- Cs2BaP2O7 in P21/c, gap: G0W0, wavelength: 589, thickness: 500: r2SCAN+rVV10 theoretical Kane energy of the transition across the least direct gap 0.00 eV